Calculated properties

Cs2SrPa2O7 [I4/mmm] / DFT-r2SCAN / Cs 5p PDOS per atom integrated over occupied states: 5.9 / occupied Cs 5p band centre relative to the VBM: -7.47 eV / Pa 6d PDOS per atom integrated over occupied states: 1.7 / occupied Pa 6d band centre relative to the VBM: -3.01 eV / Pa 5f PDOS per atom integrated over occupied states: 1.5 / occupied Pa 5f band centre relative to the VBM: -1.69 eV
InSc3O2 [Pmmn] / DFT-r2SCAN / Sc 3d PDOS per atom integrated over occupied states: 1.5 / occupied Sc 3d band centre relative to EF: -3.56 eV / In 5s PDOS per atom integrated over occupied states: 1.3 / occupied In 5s band centre relative to EF: -5.89 eV / In 5p PDOS per atom integrated over occupied states: 2.8 / occupied In 5p band centre relative to EF: -1.89 eV
Ti2ZrSi [Cmcm] / DFT-r2SCAN / Zr 4d PDOS per atom integrated over occupied states: 3.2 / occupied Zr 4d band centre relative to EF: -1.34 eV / Ti 3d PDOS per atom integrated over occupied states: 2.9 / occupied Ti 3d band centre relative to EF: -1.14 eV / Si 3p PDOS per atom integrated over occupied states: 3.2 / occupied Si 3p band centre relative to EF: -2.71 eV
GaAg15Mg4 [P4/mmm] / DFT-r2SCAN / Ag 4d PDOS per atom integrated over occupied states: 9.9 / occupied Ag 4d band centre relative to EF: -5.11 eV / Ga 4s PDOS per atom integrated over occupied states: 1.5 / occupied Ga 4s band centre relative to EF: -6.31 eV / Ga 4p PDOS per atom integrated over occupied states: 2.7 / occupied Ga 4p band centre relative to EF: -3.25 eV
Al4Pt2Zr [Pnma] / DFT-r2SCAN / Zr 4d PDOS per atom integrated over occupied states: 3.2 / occupied Zr 4d band centre relative to EF: -2.14 eV / Pt 5d PDOS per atom integrated over occupied states: 9.0 / occupied Pt 5d band centre relative to EF: -4.43 eV / Al 3p PDOS per atom integrated over occupied states: 2.2 / occupied Al 3p band centre relative to EF: -3.77 eV
CaTa2O21P6 [C2/m] / DFT-r2SCAN / Ta 5d PDOS per atom integrated over occupied states: 2.4 / occupied Ta 5d band centre relative to the VBM: -4.34 eV / P 3p PDOS per atom integrated over occupied states: 1.1 / occupied P 3p band centre relative to the VBM: -5.59 eV / O 2p PDOS per atom integrated over occupied states: 5.0 / occupied O 2p band centre relative to the VBM: -2.93 eV
ScCo2IrB [P4/mmm] / DFT-r2SCAN / Sc 3d PDOS per atom integrated over occupied states: 1.8 / occupied Sc 3d band centre relative to EF: -2.78 eV / Co 3d PDOS per atom integrated over occupied states: 7.8 / occupied Co 3d band centre relative to EF: -2.33 eV / Ir 5d PDOS per atom integrated over occupied states: 8.0 / occupied Ir 5d band centre relative to EF: -3.64 eV
Zn2RhSr [R-3m] / DFT-r2SCAN / Rh 4d PDOS per atom integrated over occupied states: 9.0 / occupied Rh 4d band centre relative to EF: -1.96 eV / Zn 3d PDOS per atom integrated over occupied states: 10 / occupied Zn 3d band centre relative to EF: -7.32 eV
BaBiO(BO3) [C2/m] / DFT-r2SCAN / Ba 5p PDOS per atom integrated over occupied states: 5.9 / occupied Ba 5p band centre relative to the VBM: -10.46 eV / Bi 6s PDOS per atom integrated over occupied states: 1.7 / occupied Bi 6s band centre relative to the VBM: -8.06 eV / Bi 6p PDOS per atom integrated over occupied states: 1.5 / occupied Bi 6p band centre relative to the VBM: -2.80 eV
La8Ge3Te4S [R-3m] / r2SCAN+rVV10 / S 3p PDOS per atom integrated over occupied states: 4.6 / occupied S 3p band centre relative to EF: -4.32 eV
PbUBr6 [C2/c] / r2SCAN+rVV10 / Pb 6s PDOS per atom integrated over occupied states: 2.0 / occupied Pb 6s band centre relative to the VBM: -7.06 eV / Pb 6p PDOS per atom integrated over occupied states: 1.3 / U 6d PDOS per atom integrated over occupied states: 2.2 / U 5f PDOS per atom integrated over occupied states: 2.8 / occupied U 5f band centre relative to the VBM: -0.73 eV
C6H2BrF3 [Pc] / r2SCAN+rVV10 / F 2p PDOS per atom integrated over occupied states: 5.3 / occupied F 2p band centre relative to the VBM: -5.88 eV
Al3Ni12Sb [P4/mmm] / DFT-r2SCAN / Ni 3d PDOS per atom integrated over occupied states: 8.9 / occupied Ni 3d band centre relative to EF: -2.06 eV / Al 3p PDOS per atom integrated over occupied states: 2.4 / occupied Al 3p band centre relative to EF: -4.34 eV / Sb 5s PDOS per atom integrated over occupied states: 1.6 / occupied Sb 5s band centre relative to EF: -10.93 eV
Cu2Cs2Si8O19 [P2_1/m] / r2SCAN+U / Cs 5p PDOS per atom integrated over occupied states: 6.0 / occupied Cs 5p band centre relative to the VBM: -6.14 eV / Cu 3d PDOS per atom integrated over occupied states: 9.2 / occupied Cu 3d band centre relative to the VBM: -2.91 eV / Si 3p PDOS per atom integrated over occupied states: 0.9 / occupied Si 3p band centre relative to the VBM: -5.22 eV
Mo2CaO4 [Fd-3m] / r2SCAN+U / Mo 4d PDOS per atom integrated over occupied states: 4.1 / occupied Mo 4d band centre relative to the VBM: -2.73 eV / O 2p PDOS per atom integrated over occupied states: 5.1 / occupied O 2p band centre relative to the VBM: -3.84 eV
RuWVNb [F-43m] / DFT-r2SCAN / Ru 4d PDOS per atom integrated over occupied states: 7.2 / occupied Ru 4d band centre relative to EF: -3.37 eV
Ta2SnMg2O8 [C2/c] / DFT-r2SCAN / O 2p PDOS per atom integrated over occupied states: 5.0 / occupied O 2p band centre relative to the VBM: -3.71 eV
Ga2WHf2 [P4/mbm] / DFT-r2SCAN / Hf 5d PDOS per atom integrated over occupied states: 3.1 / occupied Hf 5d band centre relative to EF: -1.92 eV / W 5d PDOS per atom integrated over occupied states: 4.9 / occupied W 5d band centre relative to EF: -1.40 eV / Ga 4s PDOS per atom integrated over occupied states: 1.0 / occupied Ga 4s band centre relative to EF: -6.96 eV
BaCo2Ga3Al6 [P6/mmm] / DFT-r2SCAN / Ba 5p PDOS per atom integrated over occupied states: 5.9 / occupied Ba 5p band centre relative to EF: -13.90 eV / Co 3d PDOS per atom integrated over occupied states: 8.1 / occupied Co 3d band centre relative to EF: -2.07 eV / Ga 4s PDOS per atom integrated over occupied states: 1.1 / occupied Ga 4s band centre relative to EF: -6.93 eV
Zn3Cu2Rh2 [R-3m] / DFT-r2SCAN / Rh 4d PDOS per atom integrated over occupied states: 8.8 / occupied Rh 4d band centre relative to EF: -2.08 eV / Cu 3d PDOS per atom integrated over occupied states: 9.8 / occupied Cu 3d band centre relative to EF: -2.81 eV / Zn 3d PDOS per atom integrated over occupied states: 10 / occupied Zn 3d band centre relative to EF: -7.19 eV
Zn3CuY3 [C2/m] / DFT-r2SCAN / Y 4d PDOS per atom integrated over occupied states: 2.4 / occupied Y 4d band centre relative to EF: -1.61 eV / Cu 3d PDOS per atom integrated over occupied states: 9.7 / occupied Cu 3d band centre relative to EF: -3.18 eV / Zn 3d PDOS per atom integrated over occupied states: 9.9 / occupied Zn 3d band centre relative to EF: -7.30 eV
CoNi5As [P4/mmm] / DFT-r2SCAN / As 4p PDOS per atom integrated over occupied states: 3.9 / occupied As 4p band centre relative to EF: -5.21 eV
Tl4Pu3ZrS8 [R-3m] / r2SCAN+rVV10 / Tl 6s PDOS per atom integrated over occupied states: 1.9 / occupied Tl 6s band centre relative to EF: -5.85 eV / Tl 6p PDOS per atom integrated over occupied states: 0.9 / Pu 6d PDOS per atom integrated over occupied states: 2.0 / Pu 5f PDOS per atom integrated over occupied states: 5.4 / occupied Pu 5f band centre relative to EF: -1.00 eV
VCoCs2Se4 [Fddd] / r2SCAN+rVV10 / Se 4p PDOS per atom integrated over occupied states: 4.8 / occupied Se 4p band centre relative to the VBM: -2.99 eV